First-principles data

compound & symmetry & case & theory & result \\
\hline
AuAg & I41/amd, #141 & started as Fddd & PET-OMat-S (machine-learned potential) & volume 17.8 Å³ per atom \\
Li4RuO4 & I4/m & - & HSE06 & density of states within about 0.2 eV of the Fermi level 0.215 states/eV per atom; spin polarisation near the Fermi level 84.18 %; largest spin moment on one atom 1.731 μB \\